{"compound": "CuCr₄VS₈", "space_group": "R3m", "method": "DFT-r2SCAN", "volume [Å3/atom]": 17.6}
{"compound": "SrLaFeTcO₆", "space_group": "P4/mmm", "method": "r2SCAN+U", "shear modulus G [GPa]": 90, "elastic modulus [GPa]": 233}
{"compound": "Cs₃Ag₂AuBi₂", "space_group": "C2/m", "method": "HSEsol", "ΔEf [eV per atom]": -0.35}
{"compound": "NbAl₂C₃", "space_group": "P6₃/mmc", "method": "r2SCAN+rVV10", "ΔEf [eV per atom]": -0.26}
{"compound": "ZrNiCu₂", "space_group": "Cmcm", "method": "DFT-r2SCAN", "volume [Å3/atom]": 14.0}
{"compound": "Cs5CI4", "space_group": "P-1", "method": "DFT-r2SCAN", "ΔEf [eV per atom]": -1.37}
{"compound": "ScInSe3", "space_group": "I4mm", "method": "r2SCAN+rVV10", "calculated Eg [eV]": 0.44}
{"compound": "Sb₅B₂₂N₂₂H₂Br₇F₂", "space_group": "P1", "method": "DFT-HSE06", "calculated min. direct gap [eV]": 1.49}
{"compound": "YFeC₂", "space_group": "Amm2", "method": "DFT-r2SCAN", "mass density [g/cc]": 5.63, "atomisation energy per atom [eV per atom]": 6.29, "DOS(EF) [per eV per atom]": 0.034}
{"compound": "Mn₂Nb₂₀O₁₇", "space_group": "I4/mmm", "system": "double counting: following, bands: pbesol, kelvin: 600", "method": "PBEsol+DMFT at 600 K", "magnetic-ion contribution to the states at the poorer edge of the DMFT gap (0 if there is no gap or a wide band sets it) [%]": 0.00}
{"compound": "Cu₂ZnRuO₄", "space_group": "C2/c", "method": "DFT-r2SCAN", "remark": "the magnetic order is undecided", "largest site-resolved magnetic moment [μB]": 1.14, "saturation magnetization [T]": 0.00, "abs((N_↑ − N_↓)/(N_↑ + N_↓)) at EF [%]": 0.00, "energy change from FM to the most stable non-FM ordering [meV per magnetic atom]": -2.9}
{"compound": "Bi₂Zn₂Mn₃In₄Te₇Se", "space_group": "Pmm2", "method": "r2SCAN+rVV10", "mass density [g/cc]": 5.73, "atomisation energy per atom [eV per atom]": 3.00}
{"compound": "BiMnO(BO₃)", "space_group": "Pnma", "method": "r2SCAN+U", "largest site-resolved magnetic moment [μB]": 4.14, "saturation magnetization [T]": 0.00, "energy change from FM to the most stable non-FM ordering [meV per magnetic atom]": -23}
{"compound": "barium diiodide (BaI₂)", "space_group": "P4₂/mnm", "method": "DFT-r2SCAN", "magnetic moment [μB/atom]": 0.00}
{"compound": "YCoCdZn₃", "space_group": "R3m", "method": "DFT-r2SCAN", "remark": "the magnetic order is undecided", "magnetic moment [μB/atom]": 0.00}
{"compound": "Sr₂GaCrPO₃", "space_group": "P4/nmm", "method": "DFT-r2SCAN", "volume [Å3/atom]": 15.1}
{"compound": "Sc3MoO6", "space_group": "Ia-3", "system": "double counting: following, bands: r2scan, kelvin: 600", "method": "r2SCAN+DMFT at 600 K", "magnetic-ion contribution to the states at the poorer edge of the DMFT gap (0 if there is no gap or a wide band sets it) [%]": 66}
{"compound": "Ca2ThTe4", "space_group": "Cmmm", "method": "DFT-r2SCAN", "ΔEf [eV per atom]": -1.70}
{"compound": "GaGe₂As", "space_group": "I4̄2d", "method": "r2SCAN+rVV10", "magnetic moment [μB/atom]": 0.00}
{"compound": "CsScO₂", "space_group": "I4̄2d", "method": "r2SCAN+rVV10", "shear modulus G [GPa]": 18, "elastic modulus [GPa]": 49}
{"compound": "BaB₅O₄(100)", "space_group": "Pmn2₁", "method": "DFT-r2SCAN", "surface energy γ [J/m^2]": 1.03}
{"compound": "Rb₆As₂TeSe₃S₄", "space_group": "P1̄", "method": "derived from DFT (r2SCAN)", "Eg (r2SCAN starting point of G0W0) [eV]": 1.85}
{"compound": "HfTi₂C₃", "space_group": "Immm", "method": "PBEsol+DMFT at 600 K with a fixed double counting, paramagnetic", "PM-state E_gap (DMFT) [eV]": 0.0, "ratio of the DMFT effective mass to the band mass": 1.03, "DMFT Sommerfeld coefficient per mole of formula units [mJ/(mol K²)]": 2.2, "instantaneous on-site magnetic moment m_inst (DMFT) [μB]": 1.48, "long-time local moment from DMFT [μB]": 0.03}
{"compound": "LuMnAsTe", "space_group": "P4/nmm", "method": "r2SCAN+rVV10", "volume [Å3/atom]": 26.1}